First-principles data

* Ga<sub>3</sub>SnTe<sub>4</sub> (C2/m, monoclinic): r²SCAN+rVV10 bulk modulus 21 GPa
* Pt<sub>5</sub>Zn<sub>2</sub>AlSi<sub>7</sub> (R3m, rhombohedral), He<sub>i</sub>: r2SCAN binding energy of one added He atom -1.14 eV, volume that one added He atom takes up 2.8 Å³, change of the cell's net moment with one He atom added 0.00 μB
* Pd<sub>4</sub>Zn<sub>3</sub>Si (P4/mmm, tetragonal), (1 1 2) surface, slab: large: r2SCAN adsorption energy of C by r2SCAN 3.33 eV, adsorption energy of CH3 by r2SCAN 0.65 eV, adsorption energy of C less that of CH3 by r2SCAN 2.68 eV
* Cu<sub>5</sub>Be<sub>10</sub>Co<sub>3</sub>Ga<sub>2</sub>O<sub>10</sub> (P3m1, trigonal), (10-13) surface: r2SCAN surface energy 1.61 J/m2